{"compound": "InAl3P4", "space_group": "P-43m", "system": "Ge on Al's site, an ordered alloy", "method": "r²SCAN", "remark": "this charge state isn't settled", "shortest Ge–P bond length, q = 0 [Å]": 2.45, "germanium displacement from the lattice site in the 0 charge state [Å]": 0.01}